With PBE0-D3(BJ), we obtain for the gas-phase reaction Sn(OEt)4 → Sn(OEt)3 + OEt a length of the Sn-O bond to the dissociating ligand before dissociation of 1.949 Å, a sum of Wiberg-Mayer bond orders to the leaving ligand of 0.73, a relaxed force constant of the dissociating bond of 326 N/m, a Bader charge of the leaving ligand in the reactant of -0.61 e and a vertical electronic dissociation energy (unrelaxed fragments) of 325 kJ/mol.
Calculations on the gas-phase reaction SnMe3(OSiMe3) → SnMe3 + OSiMe3 with PBE0-D3(BJ) yield a length of the Sn-O bond to the dissociating ligand before dissociation of 1.976 Å, a sum of Wiberg-Mayer bond orders to the leaving ligand of 0.68, a relaxed force constant of the dissociating bond of 299 N/m, a Bader charge of the leaving ligand in the reactant of -0.70 e and a vertical electronic dissociation energy (unrelaxed fragments) of 429 kJ/mol.